Simulation summary

Crystal & Symmetry & Functional & Calculated widest gap near the Fermi level [eV] & Calculated gap between filled and empty levels [eV] \\
\hline
ordered Cd$_{0.6}$Zn$_{0.4}$S$_{0.6}$Te$_{0.4}$ & I-4m2 & PBEsol+D3(BJ) & 0.537 & 0.537 \\